Simulation summary

* Mg-substituted ZnO in the layered hexagonal phase, kept flat, with Mg at 16.7% cation-site occupancy, fully relaxed, single Zn$_{40}$Mg$_{8}$O$_{48}$ SQS: r2SCAN (remark: not checked against measurements) relative energy (wurtzite phase = 0) 87.5 meV per formula unit
* rock-salt GaN co-doped with 8.33 at.% Ca and 8.33 at.% Ti (cation basis), fully relaxed, single Ga$_{40}$Ca$_{4}$Ti$_{4}$N$_{48}$ SQS: PBEsol (remark: the same calculation in r2SCAN+rVV10 missed its lab check) relative energy (wurtzite phase = 0) 579.0 meV per formula unit
* GaN, layered hexagonal, buckling suppressed by constraint, cation-site dopants Mg (25%) and Zr (25%), fully relaxed, single Ga$_{24}$Mg$_{12}$Zr$_{12}$N$_{48}$ SQS: LDA (remark: not checked against measurements) relative energy (wurtzite phase = 0) 101.2 meV per formula unit
* rock salt ZnO with Sr on 8.33% of the cation sites, stress-free, one quasi-random Zn44Sr4O48 cell: LDA (remark: the same calculation in r2SCAN+rVV10 missed its lab check) relative energy (wurtzite phase = 0) 197.3 meV per formula unit
* rock-salt AlN co-doped with 25 at.% Zn and 25 at.% Hf (cation basis), fully relaxed, single Al$_{24}$Zn$_{12}$Hf$_{12}$N$_{48}$ SQS: r2SCAN (remark: the same calculation in r2SCAN+rVV10 missed its lab check) relative energy (wurtzite phase = 0) 233.8 meV per formula unit
* rock-salt AlN co-doped with 12.5 at.% Mg and 12.5 at.% Sn (cation basis), fully relaxed, single Al$_{36}$Mg$_{6}$Sn$_{6}$N$_{48}$ SQS: LDA (remark: the same calculation in r2SCAN+rVV10 missed its lab check) relative energy (wurtzite phase = 0) 205.0 meV per formula unit
* cubic zinc-blende GaN with 25% of the cations substituted by Zn and 25% by Si, fully relaxed, single Ga$_{24}$Zn$_{12}$Si$_{12}$N$_{48}$ SQS: HSE06 on r2SCAN+rVV10 geometries (remark: not checked against measurements) relative energy (wurtzite phase = 0) 5.1 meV per formula unit
* Al-doped rocksalt Ga$_{0.75}$Sc$_{0.25}$N with 25% of the cation sites substituted, fully relaxed, single Ga$_{24}$Sc$_{12}$Al$_{12}$N$_{48}$ SQS: r2SCAN+rVV10 (remark: this method missed its lab check) relative energy (wurtzite phase = 0) 381.9 meV per formula unit
* cubic zinc-blende AlN with 4.17% of the cations substituted by Mg and 4.17% by Hf, fully relaxed, single Al$_{44}$Mg$_{2}$Hf$_{2}$N$_{48}$ SQS: r2SCAN (remark: not checked against measurements) relative energy (wurtzite phase = 0) 66.0 meV per formula unit
* layered hexagonal (held flat) AlN with Sc on 25% of the cation sites, stress-free, one quasi-random Al36Sc12N48 cell: r2SCAN+rVV10 (remark: not checked against measurements) relative energy (wurtzite phase = 0) 111.6 meV per formula unit
* planar-constrained hexagonal h-Al$_{0.75}$Sc$_{0.25}$N doped with Si on 6.25% of cation sites and charge-balanced by 2.08% cation vacancies, fully relaxed, single Al$_{32}$Sc$_{12}$Si$_{3}$N$_{48}$ SQS: LDA (remark: not checked against measurements) relative energy (wurtzite phase = 0) 89.6 meV per formula unit
* rs-Ga$_{0.75}$Sc$_{0.25}$N doped with 6.25% O (anion-site basis) and containing 2.08% compensating cation vacancies (cation-site basis), fully relaxed, single Ga$_{35}$Sc$_{12}$N$_{45}$O$_{3}$ SQS: r2SCAN (remark: the same calculation in r2SCAN+rVV10 missed its lab check) relative energy (wurtzite phase = 0) 478.8 meV per formula unit
* rock-salt GaN co-doped with 25 at.% Zn and 25 at.% Zr (cation basis), fully relaxed, single Ga$_{24}$Zn$_{12}$Zr$_{12}$N$_{48}$ SQS: r2SCAN+rVV10 (remark: this method missed its lab check) relative energy (wurtzite phase = 0) 370.3 meV per formula unit
* B1-phase Al$_{0.75}$Sc$_{0.25}$N with Si occupying 18.8% of the cation sites and 6.25% of the cation sites vacant for charge compensation, fully relaxed, single Al$_{24}$Sc$_{12}$Si$_{9}$N$_{48}$ SQS: r2SCAN (remark: the same calculation in r2SCAN+rVV10 missed its lab check) relative energy (wurtzite phase = 0) 250.6 meV per formula unit
* zb-ZnO:Mg with Mg on 25% of cation sites, fully relaxed, single Zn$_{36}$Mg$_{12}$O$_{48}$ SQS: LDA (remark: not checked against measurements) relative energy (wurtzite phase = 0) 15.1 meV per formula unit
* zb-Al$_{0.67}$Sc$_{0.33}$N with 18.8% of the cations replaced by Ca and 6.25% of the N sites left vacant for charge compensation, fully relaxed, single Al$_{23}$Sc$_{16}$Ca$_{9}$N$_{45}$ SQS: r2SCAN+rVV10 (remark: not checked against measurements) relative energy (wurtzite phase = 0) 168.7 meV per formula unit